Calculated properties

Within r2SCAN+rVV10, ordered Mg0.5Hg0.5Te0.5Se0.5 (space group Cm, monoclinic) (remark: doubtful: it includes the strain energy of another functional's geometry) is found to have an enthalpy of mixing ΔH_mix from the Cm end members MgHgSe2 and MgHgTe2 of -10.68 meV atom⁻¹.